Simulation summary

## TiWN₂ (No. 123), (210) surface
r2SCAN results
remark: perhaps lowered by a distortion
surface formation energy: 1.23 J/m2

## HfZr₇ (No. 71), (121) surface
r2SCAN results
surface formation energy: 1.75 J/m2

## alpha-Si3N4 (P31c), (3-1-21) surface
r2SCAN results
remark: may be polar
surface formation energy: 3.04 J/m2
experiment: Si3N4 (phase not stated): mean surface energy = 1.8 J/m² (powder, clean, not oxidised)

## Sn₅Te₆ (No. 12), (110) surface
r2SCAN results
surface formation energy: 0.20 J/m2

## BaZnO₂ (No. 152), (112̄2) surface
r2SCAN results
surface formation energy: 0.93 J/m2

## AgHgAsO4 (Fdd2), (001) surface
r2SCAN results
surface formation energy: 0.43 J/m2

## V3N2 (Pmn21), (120) surface
PBEsol results
surface formation energy: 2.73 J/m2

## Ba2BiSbO6 (R-3), (11-20) surface
r2SCAN results
surface formation energy: 0.70 J/m2

## MgFeCo (Imma), (211) surface
r2SCAN results
surface formation energy: 1.76 J/m2

## Zr₆MnZn₅ (No. 71), (123) surface, non-spin-polarized
r2SCAN results
surface formation energy: 1.82 J/m2

## Hf₂TcAl (No. 225), (210) surface
r2SCAN results
surface formation energy: 2.15 J/m2

## PdIn2 (Fm-3m), (111) surface
r2SCAN results
surface formation energy: 0.82 J/m2

## CsK2Ho(PO4)2 (P-3m1), (0001) surface
r2SCAN results
remark: may be polar
surface formation energy: 0.81 J/m2

## L21 Fe₂CrAl, (100) surface
r2SCAN results
surface formation energy: 2.46 J/m2

## Zr₄Al₂S (No. 12), (311̄) surface
r2SCAN results
surface formation energy: 1.46 J/m2

## BeB₂C₂ (No. 59), (010) surface
r2SCAN results
surface formation energy: 1.02 J/m2

## HfTaN (No. 129), (110) surface
r2SCAN results
surface formation energy: 2.05 J/m2

## orthorhombic ZnGeN₂, (110) surface
r2SCAN results
surface formation energy: 1.80 J/m2

## Cd₃TeSe₂ (No. 156), (101̄1) surface
r2SCAN+rVV10 results
surface formation energy: 0.47 J/m2

## Al₄C₂SeS (No. 156), (112̄0) surface
r2SCAN results
surface formation energy: 1.06 J/m2

## K₂LiGaF₆ (No. 225), (111) surface
r2SCAN results
surface formation energy: 0.47 J/m2

## LiAl2NbO6 (R3), (2-1-16) surface
r2SCAN results
surface formation energy: 1.35 J/m2

## CoRu6Si (P4/mmm), (111) surface
r2SCAN results
surface formation energy: 2.36 J/m2

## Cu₂ZnSiTeS₃ (No. 31), (120) surface
r2SCAN results
surface formation energy: 0.25 J/m2

## Sc₄HfN₅ (No. 71), (105) surface
r2SCAN results
surface formation energy: 1.47 J/m2

## Ti₈Al₄CN₃ (No. 164), (011̄2) surface
r2SCAN results
surface formation energy: 2.12 J/m2

## ScZr₄N₄ (No. 12), (101) surface
r2SCAN results
surface formation energy: 1.58 J/m2

## BaPb₂Bi₂ (No. 139), (102) surface
r2SCAN+rVV10 results
remark: perhaps lowered by a distortion
surface formation energy: 0.48 J/m2

## Ag2GaTe3 (Cc), (13-3) surface
r2SCAN+rVV10 results
surface formation energy: 0.43 J/m2

## MoO₃ (No. 60), (010) surface
PBEsol results
remark: may be polar
surface formation energy: 1.38 J/m2

## Cd₃SiO₅ (No. 129), (101) surface
r2SCAN results
surface formation energy: 0.94 J/m2

## Cs₂Cd₃Te₄ (No. 72), (010) surface
r2SCAN+rVV10 results
surface formation energy: 0.32 J/m2